Calculated properties

(110) surface of RuAl with 4.0 terrace Cl per nm², etch step *RuCl2 + *Cl → RuCl3(g) (the Ru is an adatom, and takes Cl from the terrace), 1.00 nm² surface cell | r2SCAN+rVV10 (remark: not checked against measurements; its electronic state is in doubt; r2SCAN+rVV10's magnetism here may be an artefact; the open-shell product is less sure) | overall activation barrier including product desorption (maximum energy increase from any state to a subsequent one) 5.23 eV
diantimony tritelluride (Sb2Te3), struck Te lattice atom, tetradymite structure, PKA bonded to 6 Sb, 140-atom supercell at 0 K, r2SCAN+rVV10 lattice, recoil about 3° off a bond axis, pointing toward that neighbour, 3° from the nearest bond direction, 132° from the c axis, impact parameter 0.2 Å with the Sb atom 3.2 Å ahead | r2SCAN molecular dynamics (remark: not checked against measurements) | total formation energy of the relaxed defects left by a recoil of 9.09 eV 1.10 eV | total formation energy of the relaxed defects left by a recoil of 9.95 eV 1.10 eV
wurtzite Al0.67Sc0.33N(0001) film sandwiched between Ta-terminated TaN(111) electrodes under short-circuit conditions, 8 cation planes thick, ordered alloy with zigzag chains of the rarer cation, rock-salt TaN strained to fit the film, abrupt single-domain model, polarized from bottom to top, with one N vacancy in the outermost layer at the bottom interface, one per 55 Å², neutral cell, planes counted from the interface that the polarization points away from | r2SCAN+rVV10 (remark: not checked against measurements; the electrode is strained by up to 5.4%; an electrode reconstructed) | layer-averaged cation Bader charge (cation layer 1) 2.00 e | layer-averaged cation Bader charge (cation layer 2) 2.23 e | layer-averaged cation Bader charge (cation layer 3) 2.23 e | layer-averaged cation Bader charge (cation layer 4) 2.23 e | layer-averaged cation Bader charge (cation layer 5) 2.23 e | layer-averaged cation Bader charge (cation layer 6) 2.23 e
germanium (Ge), phosphorus on a lattice site adjacent to phosphorus on a lattice site (PGe–PGe), net magnetization 0 μB (q = +2), 1 μB (q = +1) | r²SCAN (remark: the pair isn't bound at some charges; one charge would lose its carrier to a band; the carrier changes its orbital on the way; from an extrapolated curve; such barriers missed their lab check, and real ones can be far lower) | classical electron-capture energy barrier from the crossing of the configuration-coordinate curves, initial charge +2 0.04 eV | Marcus barrier for electron capture in charge state +2 0.02 eV | classical barrier to hole trapping by the defect in charge state +1, from configuration-coordinate curves 0.09 eV | Marcus barrier for hole capture in charge state +1 0.08 eV
amorphous HfO2 on monolayer WS2, O vacancy (charge +2; 2.1 Å into the amorphous HfO2 from the interface; nearest its centre are O at 1.9 Å, O at 2.4 Å and Hf at 2.4 Å) in a stack | PBEsol on HSE06+D3(BJ) geometries (remark: atoms' shifts narrowly missed their lab check; one small model of the interface; includes a wider rearrangement of the stack) | initial-state O 1s binding energy shift due to the defect, for a single atom 2.6 Å from the defect centre 0.54 eV | defect-induced O 1s BE shift without final-state effects (one atom 2.8 Å from the defect center, lower signed value of the 2 site types there) 0.06 eV | defect-induced O 1s core-level binding energy shift (initial-state approximation, single atom at 2.8 Å from the defect centre, higher-valued of 2 groups there) 0.70 eV | initial-state O 1s binding energy shift due to the defect, for a single atom 3.2 Å from the defect centre 0.37 eV | initial-state O 1s binding energy shift due to the defect, for a single atom 3.5 Å from the defect centre 0.03 eV | initial-state Hf 4f binding energy shift due to the defect, for a single atom 3.6 Å from the defect centre 0.52 eV
Nb_4 cluster on 1L-WS2, lowest-energy structure found, unreacted with the surface | r2SCAN+rVV10 (remark: this method missed its lab check) | energy per atom relative to the bulk metal 2.74 eV | binding energy per atom relative to free atoms (positive = bound) 4.02 eV | dissociation energy into adsorbed 2-atom and 2-atom clusters 3.74 eV
amorphous indium gallium zinc oxide with an atomic ratio of In:Ga:Zn = 4:1:1, In atom (bonded to 6 O at 2.08 to 2.62 Å), defect-free, melt-quenched sample 7 | HSE06 on r2SCAN geometries (remark: such values missed their lab check, which had only other elements; a learned potential made the glass) | nuclear quadrupole interaction constant C_Q(¹¹⁵In) -267 MHz
rearranged bare β-Si3N4(0001) after HF adsorption to a coverage of 4.7 nm⁻², 1.50 nm² surface cell | rev-vdW-DF2//r2SCAN+rVV10 (remark: a rebuilt layer, which a real surface needn't reach) | vacuum-level shift ΔE_vac from the unmodified surface, with the slab-interior potential as reference -0.27 eV
titanium(IV) carbide (TiC) (Fm-3m), migration of the iodine interstitial, resting configuration: I substitutes for C and expels it, in 1 bar HI + 1 bar H2, ideal dilute solution without compound formation | RPBE + harmonic transition-state theory on rescaled r2SCAN geometries and vibrations (remark: not checked against measurements; the small cell strains the interstitial, raising its energy; the small cell strains the saddle, raising its energy; a lower path may have been missed) | log10 permeability in atoms/(m·s) at 100 °C -177.5 | log10 permeability in atoms/(m·s) at 400 °C -90.4 | log10 permeability in atoms/(m·s) at 800 °C -50.0
reaction Ru(hfac)2(CO)2* → Ru(hfac)2(CO)* + CO* on Ru(0001) precovered with 12.6 Si per nm², 1.59 nm² cell, hfac: hexafluoroacetylacetonate | harmonic transition-state theory on optB88-vdW//rev-vdW-DF2 (remark: the same calculation in rev-vdW-DF2 missed its lab check on clean surfaces' barriers; an adsorbed state may be short-lived; the layer has a lower arrangement that the search missed; the surface itself rearranges; the search may have missed a lower arrangement of the layer; may be too fast, as any rise to the separated fragments isn't counted) | log10 k_fwd (s⁻¹) at 200 °C 1.8 | log10 k_fwd (s⁻¹) at 300 °C 3.7 | log10 k_fwd (s⁻¹) at 400 °C 5.0
gaseous AlCl(NMe2), name: chloro(dimethylamido)aluminium | G0W0@ωB97X-D3(BJ)//ωB97X-D3(BJ) (remark: not checked against measurements) | ionization energy of occupied level 13, counted from the highest, degenerate levels grouped 23.1 eV | ionization energy of occupied level 14, counted from the highest, degenerate levels grouped 24.6 eV | ionization energy of occupied level 15, counted from the highest, degenerate levels grouped 27.6 eV
diamond cubic Si (Fd-3m), Au on Si's site next to Ga on Si's site, in its lowest form at each charge | r²SCAN (remark: the spin is unsure) | (0/1-) thermodynamic transition level above the valence band edge 0.51 eV | pressure derivative of the (0/-1) level position above the valence-band maximum -3 meV/GPa | pressure coefficient of EC − ε(0/-1) -15 meV/GPa